the reaction CH3NC(CH3)NCH* → CH3NC(CH3)NC* + H* on Ru(10-15)
functional: harmonic transition-state theory on RPBE//rev-vdW-DF2
log10 of the forward rate constant in s⁻¹ (200 °C): 13.0
log10 of the forward rate constant in s⁻¹ (300 °C): 13.1
log10 of the forward rate constant in s⁻¹ (400 °C): 13.1
log10 of the backward rate constant in s⁻¹ (300 °C, per site at unit coverages): 6.0

the reaction Mo((CH3)3CN)(N(CH3)2)2* → Mo((CH3)3CN)(N(CH3)2)* + N(CH3)2* on Mo(321)
functional: harmonic transition-state theory on rev-vdW-DF2
remark: this method missed its lab check on barriers
log10 of the forward rate constant in s⁻¹ (200 °C): 10.5
log10 of the forward rate constant in s⁻¹ (300 °C): 10.9
log10 of the forward rate constant in s⁻¹ (400 °C): 11.2